Q: What does r2SCAN+rVV10 give for the reaction Si-C + NH3 → Si-NH2 + H-C of one molecule with one Si-C bond in Si$_{36}$N$_{22}$C$_{28}$H$_{54}$ model of a-SiCN:H at 39 at% H (at one 1.96 Å bond picked for a low transition state, with the attacked Si bonded to 1 N and 3 C, and the leaving C to 1 H and 3 Si at angles of 102°, 111° and 121° to the bond, in the product) (remark: the glass is a bond-switching model)?
A: The Si···C separation of the attacked centre and the leaving atom is 3.31 angstrom, the separation between the Si under attack and the incoming molecule's N is 1.73 angstrom, the distance between the N of the molecule and the transferred H is 2.22 angstrom and the distance between the leaving C and the transferred H is 1.09 angstrom.